First-principles data

| Compound | Case | Theory | Remark | Result |
|---|---|---|---|---|
| Ir(MeCp)(cod) adsorbed on Ir(111) precovered with 5.0 O per nm² | 1.61 nm² cell, cod: 1,5-cyclooctadiene | r²SCAN+rVV10//rev-vdW-DF2 | the same calculation in rev-vdW-DF2 missed its lab check on clean surfaces | adsorption energy (negative if bound) -1.85 eV; change in adsorption energy from the clean surface (positive if weaker) -0.20 eV |
| AlN(0001), with three F for every four top Al atoms | O atom (bonded to H and C, and to Al of the surface; donating an H bond to F) of intact adsorbed EtOH, coverage 1.00 per nm² | PBEsol ΔSCF on r²SCAN+rVV10 geometries | its lab check passed, but had no case like this; the slab has an unscreened polarization field; the slab's own field lowers the top's lines by roughly 0.55 eV against the substrate's; a bond of the surface opens | core-level O 1s binding energy (from the vacuum level of the adsorbate-free surface, calibrated to one measured line) 539.80 eV |